hexagonal Ni6ZnCd in P-6m2, no. 187; DFT (PBEsol); electronic DOS in a window of about ±0.2 eV centered on the Fermi energy: 1.112 states/eV per atom; spin polarization P close to the Fermi level: -52.54 %; highest spin moment of any atom: 0.389 μ_B